Calculated properties

At the HSE06 hybrid DFT level, CaWO4 [I41/a] shows a lattice thermal conductivity along a at 300 K by the Boltzmann equation in HSE06 of 2.41 W/(m K), a lattice thermal conductivity along b at 300 K by the Boltzmann equation in HSE06 of 2.41 W/(m K), a lattice thermal conductivity along c at 300 K by the Boltzmann equation in HSE06 of 2.30 W/(m K), a free path beyond which half of the heat is carried at 300 K by the Boltzmann equation in HSE06 of 7.5 nm, a mean lattice thermal conductivity with one isotope of each element at 300 K by the Boltzmann equation in HSE06 of 2.38 W/(m K) and a share of the heat-carrying phonons' scattering that is by four-phonon collisions at 300 K by the Boltzmann equation in HSE06 of 5.9 %. When CaWO4 (I41/a) is measured, the thermal conductivity is 4.6 W/(m K) (single crystal).
According to HSE06+D3, Pt2Se3 [R-3m] (remark: without scattering by electrons; metallic, and in good metals electrons carry most of the heat; the lattice part leaves out scattering by electrons, so may be too high) has a lattice thermal conductivity along a at 300 K by the Boltzmann equation in HSE06 of 29.82 W/(m K), a lattice thermal conductivity along b at 300 K by the Boltzmann equation in HSE06 of 29.82 W/(m K), a lattice thermal conductivity along c at 300 K by the Boltzmann equation in HSE06 of 2.68 W/(m K), a lattice thermal conductivity in its best direction at 300 K by the Boltzmann equation in HSE06 of 29.82 W/(m K) and a mean lattice thermal conductivity with one isotope of each element at 300 K by the Boltzmann equation in HSE06 of 21.94 W/(m K).
According to HSE06 hybrid DFT, Zn3V2O8 [C2/m] has a lattice thermal conductivity along a at 300 K by the Boltzmann equation in HSE06 of 3.82 W/(m K), a lattice thermal conductivity along b at 300 K by the Boltzmann equation in HSE06 of 2.87 W/(m K), a lattice thermal conductivity along c at 300 K by the Boltzmann equation in HSE06 of 3.18 W/(m K), a free path beyond which half of the heat is carried at 300 K by the Boltzmann equation in HSE06 of 19.1 nm, a mean lattice thermal conductivity with one isotope of each element at 300 K by the Boltzmann equation in HSE06 of 3.28 W/(m K) and a share of the heat-carrying phonons' scattering that is by four-phonon collisions at 300 K by the Boltzmann equation in HSE06 of 13.3 %.
According to HSE06 hybrid DFT, NaInSn2 [P212121] has a lattice thermal conductivity along a at 300 K by the Boltzmann equation in HSE06 of 1.08 W/(m K), a lattice thermal conductivity along b at 300 K by the Boltzmann equation in HSE06 of 0.77 W/(m K), a lattice thermal conductivity along c at 300 K by the Boltzmann equation in HSE06 of 0.83 W/(m K), a free path beyond which half of the heat is carried at 300 K by the Boltzmann equation in HSE06 of 30.9 nm, a mean lattice thermal conductivity with one isotope of each element at 300 K by the Boltzmann equation in HSE06 of 0.90 W/(m K) and a share of the heat-carrying phonons' scattering that is by four-phonon collisions at 300 K by the Boltzmann equation in HSE06 of 13.4 %.
According to HSE06 hybrid DFT, BaMgSi [Pnma] has a lattice thermal conductivity along a at 300 K by the Boltzmann equation in HSE06 of 2.70 W/(m K), a lattice thermal conductivity along b at 300 K by the Boltzmann equation in HSE06 of 3.29 W/(m K), a lattice thermal conductivity along c at 300 K by the Boltzmann equation in HSE06 of 1.79 W/(m K), a free path beyond which half of the heat is carried at 300 K by the Boltzmann equation in HSE06 of 35.6 nm, a mean lattice thermal conductivity with one isotope of each element at 300 K by the Boltzmann equation in HSE06 of 2.62 W/(m K) and a share of the heat-carrying phonons' scattering that is by four-phonon collisions at 300 K by the Boltzmann equation in HSE06 of 7.1 %.
According to HSE06 hybrid DFT, ThB4O8 [C2/c] has a lattice thermal conductivity along a at 300 K by the Boltzmann equation in HSE06 of 10.47 W/(m K), a lattice thermal conductivity along b at 300 K by the Boltzmann equation in HSE06 of 10.78 W/(m K), a lattice thermal conductivity along c at 300 K by the Boltzmann equation in HSE06 of 12.31 W/(m K), a free path beyond which half of the heat is carried at 300 K by the Boltzmann equation in HSE06 of 41.2 nm, a mean lattice thermal conductivity with one isotope of each element at 300 K by the Boltzmann equation in HSE06 of 11.21 W/(m K) and a share of the heat-carrying phonons' scattering that is by four-phonon collisions at 300 K by the Boltzmann equation in HSE06 of 4.0 %.
At the HSE06 hybrid DFT level, MgBeTe2 [I-42d] shows a lattice thermal conductivity along a at 300 K by the Boltzmann equation in HSE06 of 17.03 W/(m K), a lattice thermal conductivity along b at 300 K by the Boltzmann equation in HSE06 of 17.03 W/(m K), a lattice thermal conductivity along c at 300 K by the Boltzmann equation in HSE06 of 14.85 W/(m K), a free path beyond which half of the heat is carried at 300 K by the Boltzmann equation in HSE06 of 101.9 nm, a mean lattice thermal conductivity with one isotope of each element at 300 K by the Boltzmann equation in HSE06 of 18.69 W/(m K) and a share of the heat-carrying phonons' scattering that is by four-phonon collisions at 300 K by the Boltzmann equation in HSE06 of 13.4 %.
According to HSE06 hybrid DFT, NiSiO3 [C2/c] (remark: without scattering by spins) has a lattice thermal conductivity along a at 300 K by the Boltzmann equation in HSE06 of 4.08 W/(m K), a lattice thermal conductivity along b at 300 K by the Boltzmann equation in HSE06 of 3.30 W/(m K), a lattice thermal conductivity along c at 300 K by the Boltzmann equation in HSE06 of 7.68 W/(m K), a mean lattice thermal conductivity with one isotope of each element at 300 K by the Boltzmann equation in HSE06 of 5.12 W/(m K) and a lattice thermal conductivity in its best direction at 300 K by the Boltzmann equation in HSE06 of 7.94 W/(m K).